Simulation summary

* Sr2Au7Ga (P-4m2, #115): DFT-r2SCAN electron occupation of the 5d subshell per gold atom 9.8, occupied Au 5d band center relative to the Fermi level -4.42 eV, electron occupation of the 4s subshell per gallium atom 1.6, occupied Ga 4s band center relative to the Fermi level -5.87 eV, electron occupation of the 4p subshell per gallium atom 2.4, occupied Ga 4p band center relative to the Fermi level -3.29 eV
* C22H22N4NiO4 (P-1, #2): r2SCAN+rVV10 electron occupation of the 2p subshell per carbon atom 2.6, barycentre of the filled part of the C 2p band referenced to the valence band edge Ev -5.77 eV, electron occupation of the 2p subshell per oxygen atom 4.7, barycentre of the filled part of the O 2p band referenced to the valence band edge Ev -4.33 eV
* NiCu3 (Fm-3m, #225): DFT-r2SCAN electron occupation of the 3d subshell per nickel atom 9.0, occupied Ni 3d band center relative to the Fermi level -1.43 eV, electron occupation of the 3d subshell per copper atom 9.8, occupied Cu 3d band center relative to the Fermi level -2.97 eV
* La3Al2I2 (C2/m, #12): r2SCAN+rVV10 electron occupation of the 5d subshell per lanthanum atom 2.2, occupied La 5d band center relative to the Fermi level -1.87 eV, electron occupation of the 4f subshell per lanthanum atom 0.1, occupied La 4f band center relative to the Fermi level -1.79 eV, electron occupation of the 3p subshell per aluminum atom 2.2, occupied Al 3p band center relative to the Fermi level -1.78 eV
* Ba2MgIn4Sn3 (P-4m2, #115): DFT-r2SCAN electron occupation of the 5p subshell per barium atom 6.0, occupied Ba 5p band center relative to the Fermi level -14.65 eV, electron occupation of the 5s subshell per indium atom 1.3, occupied In 5s band center relative to the Fermi level -5.63 eV, electron occupation of the 5p subshell per indium atom 2.4, occupied In 5p band center relative to the Fermi level -3.00 eV
* Sb3O2S2 (C2/m, #12): r2SCAN+rVV10 electron occupation of the 5s subshell per antimony atom 1.7, occupied Sb 5s band center relative to the Fermi level -7.96 eV, electron occupation of the 5p subshell per antimony atom 1.9, occupied Sb 5p band center relative to the Fermi level -3.90 eV, electron occupation of the 2p subshell per oxygen atom 5.0, occupied O 2p band center relative to the Fermi level -4.35 eV
* La2Pd6Si (Immm, #71): DFT-r2SCAN electron occupation of the 3p subshell per silicon atom 3.0, occupied Si 3p band center relative to the Fermi level -3.75 eV
* Hf6As2S (C2/m, #12): DFT-r2SCAN electron occupation of the 5d subshell per hafnium atom 3.2, occupied Hf 5d band center relative to the Fermi level -2.25 eV, electron occupation of the 4s subshell per arsenic atom 1.4, occupied As 4s band center relative to the Fermi level -12.21 eV, electron occupation of the 4p subshell per arsenic atom 3.7, occupied As 4p band center relative to the Fermi level -4.32 eV
* Ba3PaV2O9 (Cm, #8): r2SCAN+U electron occupation of the 3d subshell per vanadium atom 3.0, barycentre of the filled part of the V 3d band referenced to the valence band edge Ev -3.05 eV, electron occupation of the 2p subshell per oxygen atom 4.9, barycentre of the filled part of the O 2p band referenced to the valence band edge Ev -3.64 eV
* KAmSe4 (P4/nbm): r2SCAN+rVV10 electron occupation of the 3p subshell per potassium atom 6.0, occupied K 3p band center relative to the Fermi level -13.73 eV, electron occupation of the 6d subshell per americium atom 2.0, electron occupation of the 5f subshell per americium atom 6.5, occupied Am 5f band center relative to the Fermi level -0.61 eV, electron occupation of the 4p subshell per selenium atom 4.4
* NiRhSe6 (P-1, #2): DFT-r2SCAN electron occupation of the 3d subshell per nickel atom 8.8, barycentre of the filled part of the Ni 3d band referenced to the valence band edge Ev -1.44 eV, electron occupation of the 4d subshell per rhodium atom 8.0, barycentre of the filled part of the Rh 4d band referenced to the valence band edge Ev -2.88 eV, electron occupation of the 4p subshell per selenium atom 4.2, barycentre of the filled part of the Se 4p band referenced to the valence band edge Ev -3.43 eV
* tetragonal SrNbO3: DFT-r2SCAN electron occupation of the 4d subshell per niobium atom 3.0, occupied Nb 4d band center relative to the Fermi level -5.55 eV, electron occupation of the 2p subshell per oxygen atom 5.0, occupied O 2p band center relative to the Fermi level -6.14 eV